DFT results

Rb2K4SbBi (P-6m2), Sr substituting for Rb (next to 3 Bi and 6 K), 25% Sr by BEEF-vdW (remark: doubtful) => cell spin magnetic moment 0.440 μ_B, largest local magnetic moment (spin contribution) 0.047 μ_B
AsMg₂Ni₃ (R-3m), point defect Mn(Ni), 1 in 12 by PBEsol => substitutional energy 0.79 eV
Ga₂In₃N₆Sc (P3m1), point defect V(N)× (site 3 of 6), 36-atom cell by PBEsol (remark: doubtful: the moment doesn't fit the electron count, so bands are partly filled on this k-mesh) => cell spin magnetic moment 0.875 μ_B, largest local magnetic moment (spin contribution) 0.072 μ_B
(110) FeMnNi₂ surface (Pmmm), 8.1 Å film by r2SCAN (remark: not the ground state) => total magnetic moment per atom 1.98 μB per atom
(11-20) KRhSe₂ surface (R-3m), 9.6 Å film by PBEsol => ionization energy 3.66 eV
RhRu₅Ta₆, slab model of the (100) surface, about 12 Å thick ({110} on the underlying tetragonal axes), with Mn for the outermost Ru by HSE06 => mean density of states in a window of roughly ±0.2 eV centred on E_F 0.500 states/eV per atom, degree of spin polarisation around E_F -18.25 %, largest local magnetic moment (spin contribution) 4.144 μ_B
Ge₂MnO₇Sr₂ melilite, point defect Ge(Sr)×, 48-atom cell, from the pure elements by r2SCAN => energy of formation 5.56 eV
ScTiTaO6 (P42nm), (100) surface, 4.7 Å film by r2SCAN => CBM depth below vacuum 4.34 eV
211 MAX phase AlCTa₂, point defect As(Al), 1 in 8 by PBEsol => mean density of states in a window of roughly ±0.4 eV centred on E_F 0.373 states/eV per atom
Sc5In4Ga (P4/mmm), neutral Sc-on-Ga antisite, 40-atom cell by PBEsol => mean density of states in a window of roughly ±0.4 eV centred on E_F 0.916 states/eV per atom
α-cristobalite germanium dioxide (P4₁2₁2), point defect Ga(Ge), 1 in 8 by r2SCAN => a-axis length 5.029 Å, unit-cell edge length c 7.096 Å, mean dopant–neighbour distance over the 4 closest atoms 1.826 Å, change in cell volume per atom 1.604 %
(010) AsAuTe surface (Cm), 8.0 Å film by mBEEF => mean density of states in a window of roughly ±0.2 eV centred on E_F 0.325 states/eV per atom
Ti2PdIn (P4/mmm), Co substituting for Pd, 1 in 8 by r²SCAN+rVV10 (remark: doubtful: the cell isn't fully relaxed) => mean density of states in a window of roughly ±0.4 eV centred on E_F 0.777 states/eV per atom, degree of spin polarisation around E_F 16.41 %, cell spin magnetic moment 16.17 μ_B, largest local magnetic moment (spin contribution) 1.562 μ_B
(010) AsSb₅Y₆ surface (C2/m), 12.8 Å film by PBEsol => mean density of states in a window of roughly ±0.2 eV centred on E_F 0.285 states/eV per atom
Al₂NP (P3m1), point defect Se(P) (site 2 of 2), 1 in 8 by HSE06 (remark: doubtful: it includes the strain energy of another functional's geometry) => substitutional energy 0.39 eV
barium magnesium fluoride (BaMgF₄), slab model of the (010) surface, about 7 Å thick, with Cl for the outermost F by PBEsol => average nearest-neighbor distance ⟨d_NN⟩ 2.256 Å, thickness t measured between outermost atomic centres 6.450 Å, first-neighbor distance from a substitutional site to the film's host atoms 2.336 Å